Computed values

## Ga4AlSb5 in I-4, (100) surface, 14.5 Å film
r2SCAN results
remark: doubtful: it includes the strain energy of another functional's geometry
surface energy: 0.79 J/m2

## Ni3Fe in R-3m, (11-20) surface, 4.9 Å film
r2SCAN results
surface energy: 2.46 J/m2